Calculated properties

Compound, Theory, Remark, ΔE_diss(0 K) [eV]
gas-phase dissociation Al(vinyl)Cl2 → AlCl2 + C2H3, CCSD(T)//ωB97X-D3(BJ), not checked against measurements, 3.95